{"formula": "In3Ga3NP4As", "sg": "P1, triclinic", "xc": "DFT (PBEsol)", "energy of mixing from In6NP4As and Ga6NP4As in the R3 structure [meV/atom]": -10.13}